DFT results

- Sc₄C₃ (space group I4̄3d): SCAN (remark: doubtful: it includes the strain energy of another functional's geometry) E_f -0.7 eV atom⁻¹
- Ba2AuIn3 (space group Cm): vdW-DF-C09 (remark: doubtful: it includes the strain energy of another functional's geometry) E_f -0.6 eV atom⁻¹
- Ga₄P₃Sb (space group R3m): AM05 (remark: doubtful: it includes the strain energy of another functional's geometry) E_f -0.3 eV atom⁻¹
- In₃Al₂P₂Sb₃ (space group R3m): GAM E_f 0.1 eV atom⁻¹
- SrPd₂Sn₂ (space group I4/mmm): GGA-PBEsol E_f -0.7 eV atom⁻¹
- BaSrCu₂ (space group P4/mmm): rSCAN (remark: doubtful: it includes the strain energy of another functional's geometry) E_f 0.1 eV atom⁻¹
- Zr₂Cu₃Si (space group R3̄m): PET-OMat-S (machine-learned potential) E_f -0.3 eV atom⁻¹
- NbSi₄C₂Ge₃ (space group Imm2): GGA-PBEsol E_f 0.2 eV atom⁻¹
- BaLuPd₂P₂ (space group P3̄m1): r2SCAN meta-GGA E_f -1.2 eV atom⁻¹
- SrCaO2 (space group I41/amd): PBEsol+D3(BJ) E_f -3.2 eV atom⁻¹
- In₂Sc₃P₂N₃ (space group C2/m): SOGGA (remark: doubtful: it includes the strain energy of another functional's geometry) E_f -0.8 eV atom⁻¹
- Ag₂ZnPbTe₄ (space group I4̄2m): HSE06 hybrid DFT E_f -0.3 eV atom⁻¹
- TiNiCuAl (space group F4̄3m): RPA@r²SCAN E_f -0.5 eV atom⁻¹
- stannite Cu2HgSiTe4 (space group I-42m): GGA-PBEsol E_f -0.1 eV atom⁻¹
- V4NiGaC2 (space group P-6m2): vdW-DF-cx (remark: doubtful: it includes the strain energy of another functional's geometry) E_f -0.5 eV atom⁻¹
- Zr₂ZnC (space group P6₃/mmc): r2SCAN meta-GGA E_f -0.6 eV atom⁻¹
- Ca₂SnSe₃ (space group P3̄m1): MACE-MPA-0 (machine-learned potential) E_f -1.5 eV atom⁻¹
- AuGa (space group Pnma): HSE06 hybrid DFT (remark: doubtful: it relaxed to a cell whose proportions differ from the given one's by over 8%) E_f -0.2 eV atom⁻¹
- TiAl (space group Cm): HSE06 hybrid DFT (remark: doubtful: it includes the strain energy of another functional's geometry) E_f -0.4 eV atom⁻¹; vs lab value: TiAl (P4/mmm): formation enthalpy -75 kJ/mol (298 K)
- Co₂Zn₂Ge (space group P3̄m1): rMS-RPBEl E_f -0.1 eV atom⁻¹
- BaCdSnO4 (space group Pmc21): HSE06 hybrid DFT (remark: doubtful: it includes the strain energy of another functional's geometry) E_f -1.8 eV atom⁻¹
- Mg₂Sn₂Se₃Te (space group Cm): DFT-LDA E_f -0.7 eV atom⁻¹
- B₂PSb (space group C2/m): GGA-PBEsol E_f 0.8 eV atom⁻¹
- Rb₂PtTe₂ (space group Immm): GGA-PBEsol E_f -0.8 eV atom⁻¹
- GeBi₂Te₄ (space group R3m): rVV10 E_f -0.2 eV atom⁻¹; vs lab value: GeBi2Te4 (R-3m): formation enthalpy -114 kJ/mol
- In₃AlNAs₃ (space group Cm): r²SCAN+D3(BJ)-ATM E_f -0.3 eV atom⁻¹
- ZrGe (space group Fm-3m): PET-MAD-S 1.6 (machine-learned potential) E_f -0.8 eV atom⁻¹
- Rb₂TiCl₆ (space group P3̄m1): GGA-PBEsol E_f -1.9 eV atom⁻¹; vs lab value: Rb2TiCl6 (Fm-3m): formation enthalpy -1767 kJ/mol
- MgHgO2 (space group Pmmn): GGA-PBEsol E_f -1.5 eV atom⁻¹
- ZrRuAuZn (space group I4̄m2): HSE06 hybrid DFT (remark: doubtful: it includes the strain energy of another functional's geometry) E_f -0.5 eV atom⁻¹
- LiTlSSe (space group I2₁2₁2₁): MACE-MPA-0 (machine-learned potential) E_f -0.6 eV atom⁻¹
- PdAu₃Zn₄ (space group P4/mmm): PET-OMAD-S (machine-learned potential) E_f -0.3 eV atom⁻¹